Computed values

InMo6Se2S6 in R-3 | DFT (r2SCAN) | average volume per atom: 19.2 Å³/atom
HfSc5N4 in C2/m, no. 12 | DFT (r2SCAN) | crystallographic density Dx: 5.46 g/cm3 | decomposition energy (negative if stable): 55 meV atom⁻¹ | E_coh: 6.27 eV/atom | DOS at the Fermi level: 0.33 per eV per atom
Ir7Ta in P-6m2, no. 187 | DFT (r2SCAN) | crystallographic density Dx: 21.81 g/cm3 | decomposition energy (negative if stable): 30 meV atom⁻¹ | E_coh: 7.57 eV/atom | DOS at the Fermi level: 0.62 per eV per atom
Ni2Ca2Li in R-3m, no. 166, (0001) facet | DFT (r2SCAN) | surface energy γ: 0.32 J m-2
ordered Na0.5Li0.5AcOTe in P4/nmm, no. 129 | hybrid DFT (HSE06) | calculated VBM–CBM gap: 3.15 eV
Mg2SrAs2 in P-3m1, no. 164 | hybrid DFT (HSE06) | calculated smallest direct gap: 2.32 eV
Ca2LaRh2O7 in Cmc21 | r2SCAN+rVV10 | E_f: -2.37 eV/atom
La3GeSe2 in Immm, no. 71 | DFT (r2SCAN) | crystallographic density Dx: 6.07 g/cm3 | decomposition energy (negative if stable): -6 meV atom⁻¹ | E_coh: 5.38 eV/atom | DOS at the Fermi level: 0.34 per eV per atom
MoTi3C4 in P63/mmc, no. 194, (20-23) facet | DFT (r2SCAN) (remark: perhaps lowered by a distortion) | surface energy γ: 2.98 J m-2
Ni4ScAs2 in Cmmm, no. 65 | DFT (r2SCAN) | average volume per atom: 13.6 Å³/atom
Li15CuNi4P8O32 in P1, no. 1 | r2SCAN+U | calculated smallest direct gap: 1.47 eV
Hg2AgBS4 in I-42m, no. 121, (102) facet | DFT (r2SCAN) | surface energy γ: 0.26 J m-2
Mg7MnO8 in Fm-3m | r2SCAN+U | max. atomic moment: 4.21 Bohr magnetons | magnetisation μ0M: 0.00 T | E(lowest non-FM order) − E(FM): -2 meV per magnetic atom
InPdLa in P-62m, no. 189, (11-20) facet | DFT (r2SCAN) | surface energy γ: 1.06 J m-2
Bi2BaO4 in C2/m, no. 12 | r2SCAN+U | E_f: -1.88 eV/atom
Mo2Ni6Sb2O17 in R32, no. 155 | r2SCAN+U+rVV10 | calculated VBM–CBM gap: 2.93 eV
ZnGeO3 in C2/c, carriers: electrons | HSE06 with spin-orbit coupling where it matters, at 300 K | HSE06 electron DOS mass: 0.28 mₑ
Zr2SmN3 in P-3m1, no. 164, (10-13) facet | DFT (r2SCAN) | E_vac − EF: 2.30 eV
InNa5Te3 in Pnma, no. 62 | hybrid DFT (HSE06) | calculated smallest direct gap: 2.38 eV | calculated band gap including spin-orbit coupling: 2.18 eV
ferric oxide in C2/m, no. 12 | DFT (r2SCAN) | calculated smallest direct gap: 1.52 eV [measured: Fe2O3 (corundum, R-3c): smallest direct gap = 2.58 eV (photoelectrochemical spectral response)]
GaPt3Co2 in Immm, no. 71 | DFT (r2SCAN) | crystallographic density Dx: 15.47 g/cm3 | E_coh: 5.21 eV/atom | DOS at the Fermi level: 0.419 per eV per atom
Pd2NiTi in P4/mmm, no. 123 | DFT (r2SCAN) | crystallographic density Dx: 9.69 g/cm3 | decomposition energy (negative if stable): 51 meV atom⁻¹ | E_coh: 4.93 eV/atom | DOS at the Fermi level: 0.26 per eV per atom
Ir2Sm2O7 pyrochlore | DFT (r2SCAN) (remark: 4f moments left out; the magnetic order is undecided) | max. atomic moment: 0.50 Bohr magnetons | magnetisation μ0M: 0.17 T | magnitude of the spin polarization at the Fermi level: 64 % | E(lowest non-FM order) − E(FM): 0.0 meV per magnetic atom
ReSb5O12(SO4)4 in P-1, (001) surface | HSE06, as a correction to r2SCAN+rVV10 | HSE06-calculated ionization energy (IE): 10.40 eV | depth of the HSE06 conduction band edge below the vacuum level at the most stable surface: 7.43 eV